Calculated properties

| formula | symmetry | theory | remark | result |
|---|---|---|---|---|
| ZnInAlS4 | I-4 | DFT (PBEsol) | - | static k value 9.0 |
| ordered Sn0.25Si0.75O2 | P2/m | PET-OMAD-S (machine-learned potential) | without LO-TO splitting | ω_max(Γ) 919 cm⁻¹ |
| SrMgGa4 | P6/mmm | DFT (PBEsol) | - | calculated energy gap 0.00 eV |
| BeCdPo2 | Pmn21 | DFT (r2SCAN) | without LO-TO splitting | ω_max(Γ) 434 cm⁻¹ |